DFT results

TiAl3O6 [R3]; DFT-PBEsol; formation enthalpy -2.97 eV per atom